Task: estimate the r2SCAN result for AuGeP [R3m].
Answer: formation energy -0.13 eV per atom

Q: What does DD-RSH-CAM with spin-orbit coupling give for monoclinic In3AsSe3 [Cm, No. 8]?
A: The calculated electronic band gap is 1.15 eV.

Q: What does Boltzmann equation in r2SCAN+U, with Cu's mass set to 107.9 give for monoclinic Ca2CuNi2V3O12 [P21/c, No. 14] (temperature: 300, mass of: Cu, mass: 107.9) (remark: without scattering by spins)?
A: The r2SCAN+U Boltzmann-transport lattice thermal conductivity κ_lat at 300 K, averaged over x, y and z, with the mass of one element artificially changed is 1.89 W/(m K), the lattice thermal conductivity along the most conductive direction at 300 K from the Boltzmann transport equation (r2SCAN+U, atomic mass of one element changed) is 2.05 W/(m K), the r2SCAN+U BTE phonon thermal conductivity κph in the direction of poorest heat conduction at 300 K, with one element's atomic mass changed is 1.67 W/(m K), the ratio of highest to lowest directional lattice thermal conductivity at 300 K from the Boltzmann transport equation with r2SCAN+U and a modified atomic mass for one element is 1.22, the isotopically pure κ_lat at 300 K (orientational average, phonon BTE, r²SCAN+U, mass substitution on one element) is 1.90 W/(m K) and the a-axis phonon thermal conductivity κph at T = 300 K (Boltzmann transport, r2SCAN with Hubbard U, one element's mass artificially changed) is 1.95 W/(m K).

Task: estimate the r2SCAN+rVV10 result for trigonal Ge5Te6Cl8 [P-3, No. 147].
Answer: minimum plasma energy over polarizations 0.01 eV, ratio of the second-largest to the largest principal plasma energy 1, flat-surface solar absorptance 65 %, visible light transmittance of a film 200 nm thick 1 %, negative of the ratio of the real to the imaginary part of the permittivity at 555 nm 0.00 and optical reflectivity at a wavelength of 555 nm 27 %

Q: What does r2SCAN+U give for orthorhombic manganese palladium platinum oxide (MnPdPt2O6) [Cmmm, No. 65]?
A: The bulk modulus is 212 GPa.

Task: estimate the r2SCAN result for the (10-1) surface of Hg2SbAs2P [P21].
Answer: γ_surf 0.22 J m-2

Task: estimate the r2SCAN result for a (111)-oriented surface of orthorhombic iron cobalt boride (Fe5CoB2) [Pmmm, No. 47].
Answer: γ_surf 2.56 J m-2

Task: estimate the r2SCAN+rVV10 result for tetragonal SrBe11As2P6 [I-4m2, No. 119] (temperature: 300).
Answer: mean κ_lat at 300 K with no phonon–isotope scattering (r2SCAN phonon BTE) 9.02 W/(m K), four-phonon contribution to the total scattering rate of heat-carrying phonons at 300 K (BTE, r2SCAN) 9.1 % and r2SCAN BTE mean free path Λ50 at 50% thermal conductivity accumulation at 300 K 13.9 nm